With PET-OMAD-S (machine-learned potential), we obtain for rhombohedral ordered Sn0.2Ge0.1Si0.7 (R3m) an elastic stiffness coefficient c44 of 32.14 GPa, a ν (Hill average) of 0.278, a calculated Vickers hardness (empirical relation) of 5.577 GPa, a polycrystalline P-wave velocity of 5.716 km/s, a polycrystalline transverse sound velocity of 3.169 km/s and a Debye temperature from elastic constants of 370.2 K.

Calculations on Cu2In2SnSb (P-4m2) with MACE-MPA-0 (machine-learned potential) yield an elastic stiffness coefficient c44 of 10.17 GPa, a ν (Hill average) of 0.390, a polycrystalline P-wave velocity of 3.160 km/s, a polycrystalline transverse sound velocity of 1.344 km/s and a Debye temperature from elastic constants of 159.2 K.

Calculations on tetragonal AgPt4MgSb (P4/mmm) with PET-OMat-S (machine-learned potential) yield an elastic stiffness coefficient c44 of 58.60 GPa, a ν (Hill average) of 0.339, a polycrystalline P-wave velocity of 3.929 km/s, a polycrystalline transverse sound velocity of 1.940 km/s and a Debye temperature from elastic constants of 248.7 K.

Calculations on tetragonal ordered Mg0.2Cd0.8O (I-4) with PET-OMAD-S+D3(BJ) (machine-learned potential) yield an elastic stiffness coefficient c44 of 30.46 GPa, a ν (Hill average) of 0.420, a polycrystalline P-wave velocity of 4.710 km/s, a polycrystalline transverse sound velocity of 1.753 km/s and a Debye temperature from elastic constants of 240.7 K.

Calculations on tetragonal In2CsClBr2 (I4/mmm) with DFT-PBEsol yield an elastic stiffness coefficient c44 of 0.14 GPa.

Calculations on rhombohedral Zn3RhSc2 (R-3m) with PET-OMat-S (machine-learned potential) yield an elastic stiffness coefficient c44 of 57.42 GPa, a ν (Hill average) of 0.310, a polycrystalline P-wave velocity of 5.006 km/s, a polycrystalline transverse sound velocity of 2.625 km/s and a Debye temperature from elastic constants of 342.2 K.

Calculations on trigonal TiHfNS (P-3m1) with MACE-MPA-0 (machine-learned potential) yield an elastic stiffness coefficient c44 of 104.0 GPa, a ν (Hill average) of 0.266, a polycrystalline P-wave velocity of 5.836 km/s, a polycrystalline transverse sound velocity of 3.296 km/s and a Debye temperature from elastic constants of 459.5 K.

Calculations on rhombohedral Zn3Cd4S7 (R3m) with Stillinger-Weber (force field) yield an elastic stiffness coefficient c44 of 32.80 GPa, a ν (Hill average) of 0.284, a polycrystalline P-wave velocity of 5.303 km/s, a polycrystalline transverse sound velocity of 2.913 km/s and a Debye temperature from elastic constants of 342.5 K.

Calculations on tetragonal Ga2Mo5Hf (P-4m2) with PET-OMat-S (machine-learned potential) yield an elastic stiffness coefficient c44 of 74.93 GPa, a ν (Hill average) of 0.296, a polycrystalline P-wave velocity of 5.417 km/s, a polycrystalline transverse sound velocity of 2.914 km/s and a Debye temperature from elastic constants of 384.4 K.

With SG4, we obtain for trigonal Al3B3As4Sb2 (P3m1) an elastic stiffness coefficient c44 of 29.90 GPa, a ν (Hill average) of 0.294, a calculated Vickers hardness (empirical relation) of 5.963 GPa, a polycrystalline P-wave velocity of 5.391 km/s, a polycrystalline transverse sound velocity of 2.912 km/s and a Debye temperature from elastic constants of 359.4 K.

Calculations on tetragonal Cu3ScY2 (P4/mmm) with PET-OMAD-S (machine-learned potential) yield an elastic stiffness coefficient c44 of 38.77 GPa, a ν (Hill average) of 0.301, a polycrystalline P-wave velocity of 4.537 km/s, a polycrystalline transverse sound velocity of 2.419 km/s and a Debye temperature from elastic constants of 302.4 K.

With SevenNet-l3i5 (machine-learned potential), we obtain for Ni8B3C (P422) an elastic stiffness coefficient c44 of 52.06 GPa, a ν (Hill average) of 0.367, a polycrystalline P-wave velocity of 6.582 km/s, a polycrystalline transverse sound velocity of 3.017 km/s and a Debye temperature from elastic constants of 492.2 K.

Calculations on tetragonal ordered In0.5Al0.5Sb0.75As0.25 (P-4m2) with SevenNet-l3i5 (machine-learned potential) yield an elastic stiffness coefficient c44 of 20.00 GPa, a ν (Hill average) of 0.333, a calculated Vickers hardness (empirical relation) of 2.543 GPa, a polycrystalline P-wave velocity of 3.766 km/s, a polycrystalline transverse sound velocity of 1.884 km/s and a Debye temperature from elastic constants of 198.9 K.

Calculations on tetragonal PtMoHf2 (P4/mmm) with PET-MAD-S 1.6 (machine-learned potential) yield an elastic stiffness coefficient c44 of 59.05 GPa, a ν (Hill average) of 0.343, a polycrystalline P-wave velocity of 3.938 km/s, a polycrystalline transverse sound velocity of 1.923 km/s and a Debye temperature from elastic constants of 245.0 K.

Calculations on Nb2TiSiC4 (P3m1) with DFT-HSE06 yield an elastic stiffness coefficient c44 of 54.96 GPa, a ν (Hill average) of 0.371, a polycrystalline P-wave velocity of 7.379 km/s, a polycrystalline transverse sound velocity of 3.344 km/s and a Debye temperature from elastic constants of 480.4 K.

Calculations on InGa5P6 (P31m) with GFN1-xTB (tight binding) yield an elastic stiffness coefficient c44 of 30.48 GPa, a ν (Hill average) of 0.277, a calculated Vickers hardness (empirical relation) of 5.662 GPa, a polycrystalline P-wave velocity of 5.563 km/s, a polycrystalline transverse sound velocity of 3.091 km/s and a Debye temperature from elastic constants of 361.0 K.

Calculations on tetragonal Al2CS (P-4m2) with PET-OMAD-S+D3(BJ) (machine-learned potential) yield an elastic stiffness coefficient c44 of 79.24 GPa, a ν (Hill average) of 0.276, a polycrystalline P-wave velocity of 8.660 km/s, a polycrystalline transverse sound velocity of 4.816 km/s and a Debye temperature from elastic constants of 649.8 K.

With DFT-PBEsol, we obtain for hexagonal CdLiAs (P63mc) an elastic stiffness coefficient c44 of 21.19 GPa, a ν (Hill average) of 0.296, a polycrystalline P-wave velocity of 3.929 km/s, a polycrystalline transverse sound velocity of 2.114 km/s and a Debye temperature from elastic constants of 259.5 K.

With PET-OMAD-S (machine-learned potential), we obtain for Zr3C2N (I4/mmm) an elastic stiffness coefficient c44 of 124.8 GPa, a ν (Hill average) of 0.224, a polycrystalline P-wave velocity of 7.843 km/s, a polycrystalline transverse sound velocity of 4.678 km/s and a Debye temperature from elastic constants of 666.2 K.

Calculations on tetragonal SnIn2Te (I-42d) with DFT-PBEsol yield an elastic stiffness coefficient c44 of 20.61 GPa, a ν (Hill average) of 0.310, a polycrystalline P-wave velocity of 3.204 km/s, a polycrystalline transverse sound velocity of 1.681 km/s and a Debye temperature from elastic constants of 169.7 K.

With PET-OMat-S (machine-learned potential), we obtain for tetragonal ZrBa2S2Te2 (I4/mmm) an elastic stiffness coefficient c44 of 11.29 GPa, a ν (Hill average) of 0.289, a polycrystalline P-wave velocity of 3.744 km/s, a polycrystalline transverse sound velocity of 2.040 km/s and a Debye temperature from elastic constants of 212.9 K.

Calculations on tetragonal YBaS2F (P4/mmm) with PET-MAD-S 1.6+D3(BJ) (machine-learned potential) yield an elastic stiffness coefficient c44 of 22.54 GPa, a ν (Hill average) of 0.261, a polycrystalline P-wave velocity of 5.321 km/s, a polycrystalline transverse sound velocity of 3.026 km/s and a Debye temperature from elastic constants of 344.2 K.

Calculations on AuIn4AlTe8 (P-42m) with PET-OMAD-S (machine-learned potential) yield an elastic stiffness coefficient c44 of 19.51 GPa, a ν (Hill average) of 0.276, a polycrystalline P-wave velocity of 2.709 km/s, a polycrystalline transverse sound velocity of 1.506 km/s and a Debye temperature from elastic constants of 155.3 K.

Calculations on rhombohedral MnTi3Ta2 (R-3m) with MACE-MPA-0 (machine-learned potential) yield an elastic stiffness coefficient c44 of 48.53 GPa, a ν (Hill average) of 0.339, a polycrystalline P-wave velocity of 5.077 km/s, a polycrystalline transverse sound velocity of 2.508 km/s and a Debye temperature from elastic constants of 332.3 K.

With PET-OMAD-S (machine-learned potential), we obtain for hexagonal ordered Ti0.5Zr0.5B2 (P6/mmm) an elastic stiffness coefficient c44 of 229.0 GPa, a ν (Hill average) of 0.125, a polycrystalline P-wave velocity of 9.770 km/s, a polycrystalline transverse sound velocity of 6.398 km/s and a Debye temperature from elastic constants of 995.2 K.

With PET-OMat-S+D3(BJ) (machine-learned potential), we obtain for tetragonal ordered Mg0.25Hg0.25Zn0.5Te (I-42m) an elastic stiffness coefficient c44 of 23.34 GPa, a ν (Hill average) of 0.327, a polycrystalline P-wave velocity of 3.351 km/s, a polycrystalline transverse sound velocity of 1.698 km/s and a Debye temperature from elastic constants of 180.4 K.

Calculations on Li2SiN2 (I4/mmm) with DFT-PBEsol yield an elastic stiffness coefficient c44 of -4.57 GPa.

With PET-OMat-S (machine-learned potential), we obtain for tetragonal NiIrSi4 (P4/mmm) an elastic stiffness coefficient c44 of 50.47 GPa, a ν (Hill average) of 0.382, a polycrystalline P-wave velocity of 5.569 km/s, a polycrystalline transverse sound velocity of 2.436 km/s and a Debye temperature from elastic constants of 336.3 K.

With PET-MAD-S 1.6 (machine-learned potential), we obtain for trigonal ordered InP0.75As0.25 (P3m1) an elastic stiffness coefficient c44 of 23.89 GPa, a ν (Hill average) of 0.301, a calculated Vickers hardness (empirical relation) of 4.339 GPa, a polycrystalline P-wave velocity of 4.524 km/s, a polycrystalline transverse sound velocity of 2.413 km/s and a Debye temperature from elastic constants of 269.6 K.

Calculations on tetragonal HfCaN2 (P4/nmm) with PET-OMat-S (machine-learned potential) yield an elastic stiffness coefficient c44 of 33.50 GPa and a ν (Hill average) of 0.381.

Calculations on tetragonal ordered Ca0.25Sr0.75S (P4/mmm) with PET-OMAD-S (machine-learned potential) yield an elastic stiffness coefficient c44 of 25.57 GPa, a ν (Hill average) of 0.238, a polycrystalline P-wave velocity of 5.303 km/s, a polycrystalline transverse sound velocity of 3.108 km/s and a Debye temperature from elastic constants of 348.1 K.

Calculations on rhombohedral SnEuSeTe (R-3m) with PET-OMat-S (machine-learned potential) yield an elastic stiffness coefficient c44 of 32.73 GPa, a ν (Hill average) of 0.283, a polycrystalline P-wave velocity of 3.286 km/s, a polycrystalline transverse sound velocity of 1.809 km/s and a Debye temperature from elastic constants of 189.8 K.